[DFT-r2SCAN] Al-doped Σ7 (321)[-111] symmetric tilt grain boundary of fcc Rh, solute coverage 1.23 atoms/nm² (remark: this method missed its lab check): segregation energy at the most stable site, relative to the most stable site in bulk Rh (negative = bound) = -0.12 eV